At the harmonic transition-state theory on r2SCAN+rVV10//rev-vdW-DF2 level, the reaction Ru(cymene)* → Ru(cyclo[C(CH(CH2)(CH3))CHCHC(CH3)CHCH])* + H* on Ru(10-15) (cymene: p-cymene) (remark: the same calculation in rev-vdW-DF2 missed its lab check on barriers; an adsorbate's ring lies on the surface, and has nearly left its metal) shows a base-10 logarithm of the forward reaction rate constant in s⁻¹ at 200 °C of 9.4, a base-10 logarithm of the forward reaction rate constant in s⁻¹ at 300 °C of 10.0 and a base-10 logarithm of the forward reaction rate constant in s⁻¹ at 400 °C of 10.5.

At the harmonic transition-state theory on rev-vdW-DF2 level, the reaction hfac* → CHC(CF3)O* + CF3CO* on Rh(100) (hfac: hexafluoroacetylacetonate) (remark: this method missed its lab check on barriers) shows a base-10 logarithm of the forward reaction rate constant in s⁻¹ at 200 °C of 7.1, a base-10 logarithm of the forward reaction rate constant in s⁻¹ at 300 °C of 8.2, a base-10 logarithm of the forward reaction rate constant in s⁻¹ at 400 °C of 8.9 and a log10 of the site-normalized backward rate constant in s⁻¹ at unit coverages, 300 °C of 2.9.

At the harmonic transition-state theory on RPBE//rev-vdW-DF2 level, O₂(ads) → 2 O(ads) on the Ir(211) surface with a preadsorbed hfac coverage of 1.6 nm⁻² (1.82 nm² cell, hfac: hexafluoroacetylacetonate) shows a base-10 logarithm of the forward reaction rate constant in s⁻¹ at 200 °C of 13.0, a base-10 logarithm of the forward reaction rate constant in s⁻¹ at 300 °C of 13.0, a base-10 logarithm of the forward reaction rate constant in s⁻¹ at 400 °C of 13.0 and a log10 of the site-normalized backward rate constant in s⁻¹ at unit coverages, 300 °C of -5.0.